DFT results

## Al(CH₃)₂Cl adsorbed on NiAl(110) exposing both Al and Ni atoms
optB88-vdW//rev-vdW-DF2 results
remark: the same calculation in rev-vdW-DF2 missed its lab check on binding energies
harmonic Gibbs free energy of adsorption at 10 Pa and 200 °C: 0.11 eV
harmonic Gibbs free energy of adsorption at 10 Pa and 300 °C: 0.38 eV
harmonic Gibbs free energy of adsorption at 10 Pa and 400 °C: 0.64 eV

## gaseous MoO(acac)2, name: bis(acetylacetonato)oxomolybdenum
PBE0-D3(BJ)//ωB97X-D3(BJ) results
remark: not checked against measurements
IP_vert: 5.74 eV
adiabatic ionization energy (AIE): 5.34 eV
electron affinity (vertical): 0.44 eV

## amorphous gallium zinc oxide with an atomic Ga:Zn ratio of 1:5, O atom (bonded to 4 Zn; 2.76 Å from the defect) at an O vacancy holding two H (charge 0; as two H on metals; the missing O was bonded to 2 Ga and 1 Zn; nearest metals Ga at 1.7 Å, Zn at 1.9 Å, Ga at 2.9 Å, Zn at 3.4 Å and Zn at 3.6 Å)
r2SCAN results
remark: such values missed their lab check; a learned potential made the glass; includes a lasting rearrangement of the glass
¹⁷O C_Q: 2.77 MHz
EFG asymmetry parameter η: 0.78

## O vacancy with added H near the amorphous Al₂O₃/amorphous SiO₂ interface, depth in a-Al₂O₃ = 1.2 Å, relative to interface 1
r2SCAN results
remark: one site in one model; the glass itself may hold the carrier; the same calculation in HSE06 missed its lab check
E(+1/-1) − EV, with EV of amorphous Al₂O₃: 3.48 eV

## L12 TaRh₃
RPBE results
remark: not checked against measurements
λ: 0.240
transport EPC constant λtr: 0.244
logarithmically averaged phonon energy ħω_log: 19.5 meV

## α-Al₂O₃, nitrogen on the oxygen site, charge +2, spin 1/2, about C1 symmetry, nucleus: O with 1 N at 1.44 Å and 3 Al at 1.86 to 2.15 Å, 1.44 Å from the atom with the most spin
HSE06 results
p-orbital spin population in the atom's PAW sphere: 0.040 electrons

## surface reaction SiFN(CH₃)₂(ads) → SiN(CH₃)₂(ads) + F(ads) on C49-TiSi₂(021) with Si termination (lattice parameters a < c < b)
r2SCAN+rVV10//rev-vdW-DF2 results
remark: the same calculation in rev-vdW-DF2 missed its lab check
barrier height from the adsorbed reactant to the transition state: 0.99 eV

## amorphous indium zinc oxide with an atomic In:Zn ratio of 1:1, Zn atom (bonded to 4 O at 1.90 to 2.09 Å), pristine structure from quench run 1
LAK on r2SCAN geometries results
remark: such values missed their lab check; a learned potential made the glass; the sign means little, as η is near 1
C_Q(⁶⁷Zn): -31.3 MHz

## clean TiN(100) versus amorphous SiO₂ with a surface OH density of 4.1 per nm², initial uptake of (1-ethyl-1,4-cyclohexadiene)(ethylbenzene)ruthenium after the inhibitor butanethiol (100 Pa; a full layer wherever it stays), partial pressure of the precursor: 10 Pa
transition-state theory on rev-vdW-DF2//r2SCAN+rVV10 (no better than guessing on published processes) results
remark: this method missed its lab check on sticking probabilities; first steps on ideal surfaces, not a film's selectivity; one patch of a glass that a learned potential made; the limits are for a further step that takes 1 s or no time; the reference surface relaxed to a lower form; the slab has a lower form; this approach missed its lab check on selectivity; uptake on SiO2 is rough; uptake on TiN(100) may be too low
log₁₀ of uptake rate on TiN(100) over SiO₂ (lower limit, 150 °C): -82.2
log₁₀ of uptake rate on TiN(100) over SiO₂ (lower limit, 250 °C): -66.4
log₁₀ of uptake rate on TiN(100) over SiO₂ (lower limit, 350 °C): -55.6
upper estimate of the log10 relative uptake rate, TiN (100) versus SiO₂, at 150 °C: -76.0
upper estimate of the log10 relative uptake rate, TiN (100) versus SiO₂, at 250 °C: -58.6
upper estimate of the log10 relative uptake rate, TiN (100) versus SiO₂, at 350 °C: -48.4

## Cu (Fm3̄m, no. 225), cleavage through a sheet of interstitial H in the (111) plane, Γ_H = 4.52 nm⁻² (1 per 4 primitive 2D cells), cell charge q = 0, cleaved between atomic planes spaced by 2.06 Å
PBEsol on rescaled r2SCAN geometries results
remark: not checked against measurements
relaxed W_sep (total for the two surfaces): 2.78 J/m^2

## gas-phase reaction Sc(NiPr2)3 → ScH(NiPr2)2 + iPrN=CMe2
ωB97M-V//PBE0-D3(BJ) results
remark: not checked against measurements
298 K reaction enthalpy: 172.5 kJ mol⁻¹
reaction free energy at 298 K and 1 bar: 105 kJ mol⁻¹
reaction free energy at 500 K and 1 bar: 58 kJ mol⁻¹
reaction free energy at 700 K and 1 bar: 12 kJ mol⁻¹

## HfO₂(1̄11) (monoclinic, hydroxylated, terminal OH 2.3/nm², bridging OH 2.3/nm²), band of the bend of OH bonded to two Hf (the highest in wavenumber of 5 such; 2 modes per cell) at the reacting site after the step (O)2HfCl2* + H2O → (O)2HfCl(OH)* + HCl (earlier: HfCl4 binds at O-H and loses Cl as HCl, then the grafted group loses Cl as HCl to another O-H), lateral cell size 1.3 nm²
rev-vdW-DF2 results
remark: not checked against measurements; the product may have lower forms
out-of-plane IR intensity per cell: 1.3 km/mol

## AlCl₃I adspecies on the Al termination of Al₃Ta(110)
optB88-vdW//rev-vdW-DF2 results
remark: the same calculation in rev-vdW-DF2 missed its lab check; some starts fell apart, so it may be short-lived
reaction energy to form it from solid aluminum and gaseous HCl, HI and H₂: -6.55 eV

## bond-breaking step that turns adsorbed AlH₂ into adsorbed AlH plus hydrogen adatom on Al/Ir-terminated IrAl(110)
optB88-vdW//rev-vdW-DF2 results
remark: this method puts whole depositions too far uphill; a bond is so stretched that an adsorbate may be little more than its pieces
surface reaction energy ΔE, each adsorbate in its own cell: -0.08 eV

## reaction Sc(Me-amd)* + H* → Sc* + HMe-amd* on Al/Sc-terminated Al3Sc(111), HMe-amd: N,N'-dimethylacetamidine, Me-amd: N,N'-dimethylacetamidinate
optB88-vdW//rev-vdW-DF2 results
remark: this method puts whole depositions too far uphill
surface reaction energy ΔE, each adsorbate in its own cell: 1.58 eV

## bare (110)-oriented molybdenum surface, surface Mo atom (bonded to 10 Mo, and to O and Mo of the adsorbate; level with the adsorbate-free surface's top heavy atom) beside intact adsorbed MoO2Cl2, at a coverage of 0.89/nm²
PBEsol ΔSCF on r2SCAN+rVV10 geometries results
remark: its lab check passed, but had no case like this; partly dissociated, with a bond stretched by over 18%; at best metastable, as a reacted form is lower
binding energy of the Mo 3d5/2 photoemission line (zero at the Fermi level, calibrated using one measured line): 227.77 eV
molybdenum 3d5/2 core-electron binding energy shift (ΔCEBE) from the same level in the substrate: -0.13 eV